Crystal	Case	Theory	Remark	Result
SiOCN glass (H atomic fraction 11%, model stoichiometry Si40O40N18C10H14)	reaction Si-C + NH3 → Si-NH2 + H-C of one molecule with one Si-C bond, at one 1.98 Å bond picked for a low transition state and for a low product, with the attacked Si bonded to 2 O, 1 N and 1 C, and the leaving C to 2 H and 2 Si at angles of 97°, 109° and 140° to the bond	PBE0-D3(BJ) on r2SCAN+rVV10 geometries	barely checked against measurements; the glass is a bond-switching model; probably about 0.2 eV too low, to judge by coupled cluster on molecules	reaction barrier measured from the free molecule and the empty glass 0.14 eV
amorphous MoO3 with 4.1 OH per nm² (a model of molybdenum's native oxide)	reaction O-H* + MoO2Cl2 → O-MoO2Cl* + HCl at a full inhibitor layer of aniline (bound by aniline + OH* → C6H6N* + H2O; 2.7 per nm²), less one molecule per cell,, 1.46 nm² cell	HSE06-D3(BJ)//r2SCAN+rVV10	not checked against measurements; from a constrained structure, not a true saddle; one patch of a glass that a learned potential made	energy of the transition state with respect to the separated reactants 0.00 eV; inhibitor-induced shift in transition-state energy (inhibited minus uninhibited surface, each at its best site) -0.26 eV
clean Ru(0001) surface	reaction Hf(NEtMe)4 → C12H31HfN4* + H* (by C-H scission; Hf(NEtMe)4 = tetrakis(ethylmethylamido)hafnium) at a full inhibitor layer of (dimethylamino)trimethylsilane (bound by SiMe3(NMe2) → SiC5H14N* + ½ H2; 1.9 per nm²), less one molecule per cell,, surface cell area 1.57 nm²	rev-vdW-DF2//r2SCAN+rVV10	not checked against measurements; an unconfirmed saddle; the inhibitors move aside, over an unknown barrier	energy of the transition state with respect to the separated reactants -1.70 eV; activation barrier from the adsorbed state 0.43 eV; inhibitor-induced shift in transition-state energy (inhibited minus uninhibited surface, each at its best site) 1.00 eV
dried amorphous SiO2, with strained, exposed Si and 1.4 free OH per nm²	reaction [C6H5N]H* + MoO2Cl2 → [C6H5N]MoO2Cl* + HCl at a full inhibitor layer of aniline (bound by aniline → C6H6N* + H*; 1.4 per nm²), 1.45 nm² cell	HSE06-D3(BJ)//r2SCAN+rVV10	not checked against measurements; one patch of a glass that a learned potential made; the slab has a lower form	energy of the transition state with respect to the separated reactants 0.44 eV; activation barrier from the adsorbed state 1.25 eV; reaction energy with the products still adsorbed, referenced to the separated reactants -0.11 eV; energy of the separated products relative to the separated reactants 0.26 eV
hydroxylated monoclinic ZrO2 (-111) surface with a bridging OH density of 4.5 nm⁻²	reaction [C4H9O]* + Ru(tmm)(CO)3 → [C4H9O]Ru(tmm)(CO)2* + CO (Ru(tmm)(CO)3 = tricarbonyl(trimethylenemethane)ruthenium) at a full inhibitor layer of butanal (bound by butanal + H* → C4H9O*; 3.0 per nm²), less one molecule per cell,, surface cell area 1.33 nm²	optB88-vdW//r2SCAN+rVV10	not checked against measurements; an unconfirmed saddle	energy of the transition state with respect to the separated reactants 0.82 eV; activation barrier from the adsorbed state 1.94 eV
clean W(110) surface	reaction [C2H3O2]* + Mo(MeCp)(CO)2(NO) → [C2H3O2]Mo(MeCp)(CO)(NO)* + CO (Mo(MeCp)(CO)2(NO) = dicarbonyl(methylcyclopentadienyl)(nitrosyl)molybdenum) at a full inhibitor layer of acetic acid (bound by AcOH → C2H3O2* + ½ H2; 7.4 per nm²), less one molecule per cell,, surface cell area 1.48 nm²	rev-vdW-DF2//r2SCAN+rVV10	not checked against measurements; an unconfirmed saddle	energy of the transition state with respect to the separated reactants 1.86 eV; activation barrier from the adsorbed state 2.28 eV
hydrogenated amorphous SiCN with 39 atomic percent hydrogen (simulated as Si36N22C28H54)	reaction Si-N + CH3OH → Si-OCH3 + H-N of one molecule with one Si-N bond, averaged over 3 representative bonds	r2SCAN+rVV10	barely checked against measurements; the glass is a bond-switching model; probably about 0.2 eV too low, to judge by coupled cluster on molecules; at some sites the attacked bond doesn't fully break	reaction barrier measured from the free molecule and the empty glass 1.84 eV; E_a (from the molecule's lowest state next to the bond) 2.40 eV
clean TiN(100)	reaction Zr(NMe2)4 → C8H23N4Zr* + H* (by C-H scission, on the surface's metal atoms; Zr(NMe2)4 = tetrakis(dimethylamido)zirconium) at a full inhibitor layer of bis(dimethylamino)dimethylsilane (bound by SiMe2(NMe2)2 → SiC4H12N* + C2H6N*; 1.1 per nm²), less one molecule per cell,, surface cell area 1.78 nm²	optB88-vdW//r2SCAN+rVV10	not checked against measurements; its electronic state is in doubt	energy of the transition state with respect to the separated reactants -1.63 eV; activation barrier from the adsorbed state 1.42 eV; inhibitor-induced shift in transition-state energy (inhibited minus uninhibited surface, each at its best site) 0.36 eV; reaction energy with the products still adsorbed, referenced to the separated reactants -2.39 eV
a-Si3N4 slab terminated by NH2 (4.3 nm⁻²) and NH (4.3 nm⁻²)	reaction N-H* + MoO2Cl2 → N-MoO2Cl* + HCl at a full inhibitor layer of butyltrihydroxysilane (bound by Si(nBu)(OH)3 + NH2* → SiC4H11O3* + NH3; 3.4 per nm²), less one molecule per cell,, surface cell area 1.16 nm²	ωB97M-V//r2SCAN+rVV10	not checked against measurements; an unconfirmed saddle; its edge-sharing tetrahedra may be unusually reactive; one patch of a glass that a learned potential made; the reference layer relaxed to a lower form; the slab has a lower form	energy of the transition state with respect to the separated reactants -0.95 eV; activation barrier from the adsorbed state 0.44 eV
amorphous Al2O3 with 7.2 OH per nm²	reaction MoCl5 → MoCl4* + Cl* at a full inhibitor layer of 1-octanethiol (bound by OctSH + OH* → C8H17S* + H2O; 4.5 per nm²), 1.11 nm² cell	optB88-vdW//r2SCAN+rVV10	not checked against measurements; from a constrained structure, not a true saddle; one patch of a glass that a learned potential made; the slab has a lower form	energy of the transition state with respect to the separated reactants 2.35 eV; activation barrier from the adsorbed state 3.04 eV; inhibitor-induced shift in transition-state energy (inhibited minus uninhibited surface, each at its best site) 3.93 eV
Si44N62H26 model of a-SiN:H with 20% hydrogen content	reaction Si-N + H2 → Si-H + H-N of one molecule with one Si-N bond, attack at Si 4-fold coordinated by N, leaving N 3-fold coordinated by Si at 124° and 124° to the reacting bond, one 1.78 Å bond chosen for low product energy	r2SCAN+rVV10	barely checked against measurements; the glass is a bond-switching model; other bonds change too; probably about 0.2 eV too low, to judge by coupled cluster on molecules	reaction barrier measured from the free molecule and the empty glass 1.27 eV; E_a (from the molecule's lowest state next to the bond) 1.22 eV
clean Cu(111) surface	reaction HfCl4 → HfCl3* + Cl* at a full inhibitor layer of benzotriazole (bound by benzotriazole → C6H4N3* + ½ H2; 4.7 per nm²), surface cell area 1.48 nm²	optB88-vdW//r2SCAN+rVV10	not checked against measurements; from a constrained structure, not a true saddle	energy of the transition state with respect to the separated reactants 2.18 eV; activation barrier from the adsorbed state 2.62 eV; inhibitor-induced shift in transition-state energy (inhibited minus uninhibited surface, each at its best site) 2.88 eV
bare Mo(110)	reaction MoO2Cl2 → MoO2Cl2* (between the inhibitors) at a full inhibitor layer of butylamine (bound by BuNH2 → C4H10N* + ½ H2; 5.9 per nm²), less one molecule per cell,, 1.54 nm² cell	r2SCAN+rVV10	not checked against measurements; the inhibitors move aside, over an unknown barrier; the top may be a constrained point on the way into the layer	energy of the transition state with respect to the separated reactants 0.14 eV
clean Pt(111) surface	reaction MoO2Br2 → MoO2Br* + Br*, surface cell area 1.07 nm²	optB88-vdW//r2SCAN+rVV10	r2SCAN+rVV10 missed its lab check on barriers; its electronic state is in doubt	energy of the transition state with respect to the separated reactants -0.80 eV
fluorine-functionalized amorphous HfO2 at a coverage of 6.7 F/nm²	reaction aniline → NHPh* + H* (by N-H scission), surface cell area 1.19 nm²	HSE06-D3(BJ)//r2SCAN+rVV10	r2SCAN+rVV10 missed its lab check on barriers; one patch of a glass that a learned potential made; the slab has a lower form	energy of the transition state with respect to the separated reactants -0.32 eV
a-SiO_x with x = 1.5 (simulation cell: Si44O66)	reaction Si-Si + HF → Si-F + H-Si of one molecule with one Si-Si bond, single site chosen for a low-energy TS: bond length 2.33 Å, Si under attack bound to 2 O and 2 Si, departing Si bound to 2 O and 2 Si with angles of 101°, 111° and 122° to that bond	r2SCAN+rVV10	barely checked against measurements; the glass is a bond-switching model; probably about 0.2 eV too low, to judge by coupled cluster on molecules; the highest of 2 saddles	reaction barrier measured from the free molecule and the empty glass 0.54 eV; E_a (from the molecule's lowest state next to the bond) 0.97 eV